DFT (PBEsol) gives PdTl [P6/mmm] a total magnetic moment per atom of 0.00 μ_B/atom.
r2SCAN+rVV10 predicts that CsF3 [R-3m] (remark: without LO-TO splitting) has a top zone-centre optical mode of 460 cm-1.